Simulation summary

## monoclinic Hf₂Ti₂NbN₅ in Cm, -1% [001] uniaxial strain
DFT (PBEsol) results
volume: 10.4 Å³/atom

## SiGe in Imm2
DFT (PBEsol) results
heat of formation: 0.02 eV per atom

## orthorhombic TiWSi₄ in Amm2
vdW-DF-cx results
calculated energy band gap: 0.00 eV

## trigonal PbSbAsO₆ in P312, biaxial ε∥ = +1.2%, (0001) plane
DFT (LDA) results
volume: 13.4 Å³/atom

## hexagonal TiIn in P-6m2
DFT (PBEsol) results
calculated energy band gap: 0.00 eV

## t-selenium, P = 2 GPa
PBE+D3(BJ) results
remark: doubtful: the gap is so narrow that the bands may be inverted
me*: 0.06 m_0

## Hf2ZrTi2N5 in Imm2, +2% biaxial strain in the (001) plane
vdW-DF-cx results
D(E) averaged from about 0.2 eV below to about 0.2 eV above EF: 0.374 states/eV per atom
elastic strain energy: 13.90 meV atom⁻¹
mean in-plane stress σ∥ (positive = tensile): 9.888 GPa

## cubic Ni₂AuSn in Fm-3m
DFT (PBEsol) results
crystallographic density Dx: 12.59 g cm⁻³
average nearest-neighbor distance ⟨dNN⟩: 2.647 Å
lattice parameter a: 6.113 Å
average distance from the Au site to its 8 nearest neighbors: 2.647 Å

## trigonal SnSi₅C₄Ge₂ in P3m1
DFT (PBE) results
volume: 14.6 Å³/atom

## Mg2Cd2SeTe3 in Cm, -1.6% uniaxial strain along [001]
DFT (PBEsol) results
volume: 31.7 Å³/atom

## HfZrSe4 in P-3m1, -1% biaxial strain in the (0001) plane
PBE+D3(BJ) results
lattice parameter a: 3.689 Å
cell length c: 12.15 Å
crystallographic density Dx: 6.793 g cm⁻³
average nearest-neighbor distance ⟨dNN⟩: 2.668 Å
minimum first-shell distance around Se: 2.664 Å
longest Se–neighbour distance in the first coordination sphere: 2.673 Å

## tetragonal TaNbCo₆ in P4/mmm, +3% [001] uniaxial strain
DFT (PBEsol) results
calculated energy band gap: 0.00 eV